Crystal & Case & Functional & Remark & Molecular adsorption energy (negative if bound) [eV] \\
\hline
methylated amorphous SiO2 as a model for SiOCH, with 2.8 Si–CH3 nm⁻² and 1.4 OH nm⁻² & HCl adsorbed on a full inhibitor layer of acetic acid (bound by AcOH + OH* → C2H3O2* + H2O; 0.7 per nm²), lateral cell area: 1.45 nm² & optB88-vdW//r²SCAN+rVV10 & r2SCAN+rVV10 missed its lab check on layers' densities and losses; one patch of a glass that a learned potential made; the slab may have a lower form & -0.42 \\
pristine Cu(111) & HfCl4 adsorbed on a full inhibitor layer of butanoic acid (bound by nPrCOOH → C4H7O2* + ½ H2; 6.1 per nm²), less one molecule per cell,, lateral cell area: 1.48 nm² & r²SCAN+rVV10 & not checked against measurements; it binds more strongly between the inhibitors & -0.35 \\
pristine Ru(0001) & tricarbonyl(trimethylenemethane)ruthenium adsorbed on a full inhibitor layer of pinacolborane (bound by HBpin → BC6H12O2* + ½ H2; 2.5 per nm²), lateral cell area: 1.57 nm² & r²SCAN+rVV10 & not checked against measurements & -0.50 \\
pristine W(110) & tetrakis(dimethylamido)hafnium adsorbed on a full inhibitor layer of 1-octanethiol (bound by OctSH → C8H17S* + ½ H2; 6.1 per nm²), less one molecule per cell,, lateral cell area: 1.48 nm² & rev-vdW-DF2//r²SCAN+rVV10 & not checked against measurements & -0.52 \\
chlorinated m-HfO2(-111) (2.3 terminal Cl/nm², 6.9 bridging Cl/nm²) & MoF6 adsorbed, lateral cell area: 1.31 nm² & HSE06-D3(BJ)//r²SCAN+rVV10 & not checked against measurements; includes the strain of a crowded layer & -0.41 \\
bare TiN(100) slab & bis(ethylcyclopentadienyl)manganese adsorbed, lateral cell area: 1.16 nm² & rev-vdW-DF2//r²SCAN+rVV10 & not checked against measurements; crowded by its periodic images; the adsorbed molecule has a nearly broken bond; the gas's spin state is unsure & -1.76 \\